Formula & Space group & Case & Method & Remark & Result \\
\hline
ZnCd3TeSe3 & R3m & - & DFT (LDA) & - & directionally averaged hole effective mass (harmonic mean) 0.143 m_0 \\
N3Cl & Cmc21 & at 2 gigapascals & r2SCAN+D3(BJ) & doubtful & directionally averaged hole effective mass (harmonic mean) 6.228 m_0 \\
In2GaAlO6 & Cm & - & DFT-r2SCAN & doubtful & directionally averaged hole effective mass (harmonic mean) 3.417 m_0 \\
Al2PAs & Pmn21 & uniaxial strain ∥ [010]: +2.4% & mBJ & - & directionally averaged hole effective mass (harmonic mean) 0.446 m_0 \\
Nb2CoIrSi2 & P-4m2 & - & DFT-PBEsol & - & directionally averaged hole effective mass (harmonic mean) 0.425 m_0 \\
CaPb2Br6 & R-3m & - & DFT-r2SCAN & doubtful & directionally averaged hole effective mass (harmonic mean) 1.216 m_0 \\
C10H16N2Se2 & P-1 & at 1 gigapascals & BEEF-vdW & - & directionally averaged hole effective mass (harmonic mean) 1.607 m_0 \\
Sr3NiO4 & Pm-3m & cell parameters taken from Sr3PbO4 & DFT-HSE06 & - & directionally averaged hole effective mass (harmonic mean) 0.950 m_0; maximum local spin moment 1.784 μ_B \\
NaBaLaBr6 & P3 & (0001) plane strained biaxially by +1%, remaining dimensions unchanged & DFT-HSE06 & doubtful & directionally averaged hole effective mass (harmonic mean) 1.845 m_0 \\
C10H10Ru & Pnma & [100]–[001] shear strain: +4.5% & r2SCAN+D3(BJ) & - & directionally averaged hole effective mass (harmonic mean) 5.192 m_0; energy difference ΔE with respect to the unstrained lattice 0.482 meV atom⁻¹; shear stress component 0.382 GPa \\
GaAl4BP6 & Cm & - & DFT-PBEsol & - & directionally averaged hole effective mass (harmonic mean) 0.378 m_0 \\
HfZrPtS6 & P3m1 & - & r2SCAN+D3(BJ) & - & directionally averaged hole effective mass (harmonic mean) 1.062 m_0 \\